At the HSE06 on r²SCAN geometries level, a Ga atom (bonded to 4 O; 3.40 Å from the defect) at interstitial H (charge -1; as H on metal; nearest metals In at 1.8 Å, In at 2.0 Å, In at 3.3 Å, Zn at 3.4 Å and Ga at 3.4 Å) in amorphous InGaZnO4 of low density (5.53 g/cm³) (remark: such values missed their lab check; a learned potential made the glass; usually not the lowest form at this charge) shows a quadrupole coupling C_Q of ⁷¹Ga of -24.8 MHz.

According to rev-vdW-DF2//r²SCAN+rVV10, the reaction Ru(EtCp)2 → C14H17Ru* + H* (by C-H scission; Ru(EtCp)2 = bis(ethylcyclopentadienyl)ruthenium) at a full inhibitor layer of methanethiol (bound by MeSH → CH3S* + ½ H2; 6.3 per nm²) on bare (0001) face of ruthenium (surface cell area 1.57 nm²) (remark: not checked against measurements; a spectator ligand has slipped on or left its metal; the inhibitors move aside, over an unknown barrier) has a transition-state energy (relative to the separated reactants) of 3.13 eV, an activation barrier (from the adsorbed state) of 3.61 eV, a shift of the transition-state energy by the inhibitor (inhibited less uninhibited surface, each at its best site) of 4.97 eV and a reaction energy (from the separated reactants to the adsorbed products) of 2.89 eV.

According to transition-state theory on ωB97M-V//r²SCAN+rVV10, the reaction [C6H6N]* + Hf(MeCp)2Me2 → Me* + [C6H6N]Hf(MeCp)2Me (Hf(MeCp)2Me2 = dimethylbis(methylcyclopentadienyl)hafnium) at a full inhibitor layer of aniline (bound by aniline + OH* → C6H6N* + H2O; 4.2 per nm²) on amorphous HfO2 surface bearing 6.7 OH groups per nm² (1.19 nm² periodic slab, gas held at 10 Pa) (remark: not checked against measurements; a higher saddle may lie on the way; from a constrained structure, not a true saddle; one patch of a glass that a learned potential made; with estimated vibrations) has a log10 of the reverse rate constant in s⁻¹ (250 °C) of -7.5 and a log10 of the reaction probability per collision (250 °C) of -19.9.

At the transition-state theory on optB88-vdW//r²SCAN+rVV10 level, tetrakis(tert-butoxo)hafnium adsorbed on a full inhibitor layer of acetic acid (bound by AcOH → C2H3O2* + ½ H2; 7.4 per nm²), less one molecule per cell, on bare (110) face of tungsten (1.48 nm² periodic slab, gas held at 10 Pa) (remark: not checked against measurements; with estimated vibrations) shows a log10 of the equilibrium fractional coverage by the intact molecule, ignoring reactions (250 °C) of -9.3.

According to HSE06, the (N_Si–Vac_Si) defect complex in silicon (charge 0, spin 1/2, about Cs symmetry, nucleus: Si with 4 Si at 2.34 to 2.38 Å, 5.9 Å from the atom with the most spin, mean of 2 alike) has a net spin on the atom (in its Voronoi cell) of 0.026 electrons, a net s spin on the atom (in its PAW sphere) of 0.002 electrons and a net p spin on the atom (in its PAW sphere) of 0.011 electrons.

At the r²SCAN+rVV10 level, the reaction PH3(g) + H* → PH2* + H2(g) (exchange with a surface group; the two bonds swap partners) at a surface Ge atom on H-passivated Ge(110) (1.36 nm² supercell) shows a length of the new P-Ge bond in the product of 2.35 Å.

According to HSE06-D3//r²SCAN+rVV10, O2 adsorbed on α-cristobalite SiO2(101) with 4.9 Si-CH3 per nm² (coverage 0.61 per nm², reacted: CH3O2 (with CH3 from the surface, on Si)) (remark: not checked against measurements; other products may be lower) has a reactive adsorption energy from the gas (negative if exothermic) of -1.56 eV.

At the rev-vdW-DF2 level, CH3CH(CH3)NCCH2* → CH3C(CH3)NCCH2* + H* on the Si-terminated CoSi2(111) surface (remark: not checked against measurements) shows a reaction energy (each species adsorbed separately) of 0.58 eV.

According to scalar-relativistic r²SCAN, a free pair of neutral scandium and hafnium atoms (in the lowest electronic state located) has a highest occupied orbital energy (2.2 Å apart) of -2.96 eV.

At the HSE06 + Boltzmann transport with a constant mean free path level, lanthanum aluminum germanide [No. 109] (geometry optimized at the r²SCAN level) (remark: the same calculation in r2SCAN missed its lab check; its Fermi surface is small, so slight doping could change this greatly; this method found a gap on its coarse mesh, which may be false) shows an ordinary weak-field Hall coefficient at 295 K (negative if electron-like) (field along a) of -87.1 ×10⁻¹⁰ m³/C, an ordinary weak-field Hall coefficient at 295 K (negative if electron-like) (field along c) of 109 ×10⁻¹⁰ m³/C and an ordinary weak-field Hall coefficient at 295 K (negative if electron-like) (averaged over directions) of -21.9 ×10⁻¹⁰ m³/C.

At the r²SCAN+rVV10 level, a fully strained (unrelaxed in-plane) epitaxial Ti layer on Pt(111) shows a biaxial misfit strain (positive if stretched) (against its own hcp (0001)) of -5.2 %.

At the r²SCAN level, Cu on Zn's site next to F on O's site in wurtzite ZnO [P63mc] (charge +1, Cs symmetry, local vibrational mode: the 2nd highest of 2, in a phonon gap) shows a share of the mode's kinetic energy (on the defect's F) of 0.80, a share of the mode's kinetic energy (on a Zn 2.10 Å from the defect's F) of 0.06, a share of the mode's kinetic energy (on a Zn 2.09 Å from the defect's F, the higher in share of 2 such) of 0.02, a share of the mode's kinetic energy (on a Zn 2.09 Å from the defect's F, the lower in share of 2 such) of 0.02 and an angle of the motion from the c axis (for the defect's F) of 19 degrees.

At the r²SCAN+rVV10 level, a Cl atom (bonded to 3 Mo of the surface) of reacted Si(nPr)Cl3 (split into C3H7Cl2Si (on O) and Cl (on Mo)) on Mo(110)-(2×1)-O (θ = 1/2, 3-fold hollow sites) (areal coverage of 0.89 per square nanometer) (remark: other products may be lower) shows a shortest bond length Cl-Mo (to the surface) of 2.48 Å, a longest bond length Cl-Mo (to the surface) of 2.64 Å and a height above the adsorbate-free surface's top heavy atom of 0.8 Å.

At the r²SCAN on HSE06 geometries level, the (Ti_Si–H_i) defect complex in beta-silicon nitride (charge 0, spin 1/2, about Cs symmetry, nucleus: Si with 4 N at 1.67 to 1.75 Å, 3.02 Å from the atom with the most spin, mean of 2 alike) (remark: the isotropic part lacks core polarization) shows an isotropic ²⁹Si hyperfine coupling a of -20.3 MHz and an axial ²⁹Si hyperfine coupling b (A∥ = a + 2b) of -1.45 MHz.

According to r²SCAN (VASP), an interstitial Na atom at a (6,2) stacking fault (double Shockley type) on the (0001) plane of silicon carbide [No. 186] (polytype 4H, Zhdanov numbers along the outward normal of the Si face, net charge +1) (remark: not checked against measurements; uncertain by about 0.01 eV from the potential step across the fault) has a segregation energy (on the lowest site in or beside the fault, negative if bound, from the side of the polar fault on which the guest's energy is lower) of 1.413 eV.

At the a mean-field microkinetic model on optB88-vdW//rev-vdW-DF2 (worse than guessing on published processes) level, thermal ALD of Ir on Ir(111) from Ir(C2H4)2(acac), then AlH3(N(CH3)3) (doses: 10 Pa for 2 s then 100 Pa for 10 s, with 5 s purges, acac: acetylacetonate) (remark: this model missed its lab check; the model has no sink for the precursor's carbon, so any that stays limits growth; the cycles deposit an excess of the co-reactant's metal, with solid AlN favoured; the co-reactant alone keeps depositing its own metal) shows a net Ir growth per cycle (200 °C) of 0.044 atoms/nm².